Formula	Space group	System	measured	Functional	Remark	Result
triclinic C$_8$H$_{26}$Al$_2$N$_4$	P$\bar{1}$, #2	at 1.5 GPa	-	G0W0+BSE	-	binding energy E$_b$ of the lowest-energy direct exciton 1.006 eV; optical gap (lowest bright exciton) 5.134 eV; RI at 589 nm (incl. excitons) 1.721
monoclinic C$_{24}$F$_{16}$N$_2$	P2$_1$/c, #14	-	-	rVV10	-	effective mass of electrons 6.79 m_e
cubic NiPt$_3$Si$_8$	Pm$\bar{3}$m, #221	+2.4% biaxial strain in the (110) plane, other dimensions held	-	DFT (r2SCAN)	doubtful	strain-induced change in total energy 17.43 meV per atom
rhombohedral CsCdAs$_3$O$_6$	R3, #146	-	-	mBJ	-	calculated VBM–CBM gap 4.13 eV
MgTiO3	P4mm	-	MgTiO3 (R-3): formation enthalpy -1571.1 kJ/mol (298 K)	r2SCAN+rVV10	-	ΔH$_f$ -3.05 eV/atom
rhombohedral ordered Ga$_2$S$_{0.5}$Se$_{0.5}$Te$_2$	R3m, #160	-	-	PET-OMat-S (machine-learned potential)	doubtful: it includes the strain energy of another functional's geometry	ΔH$_f$ -0.21 eV/atom
tetragonal TaCoRh$_6$	P4/mmm, #123	-	-	DFT (PBEsol)	-	density of states N(E) averaged over approximately E$_F$ ± 0.2 eV 1.029 states/eV per atom; spin polarisation near the Fermi level -21.51 %; largest on-site spin moment 1.876 Bohr magnetons
monoclinic TeSO$_4$	C2/c, #15	at 8 GPa	-	RS-DDH	-	calculated VBM–CBM gap 4.42 eV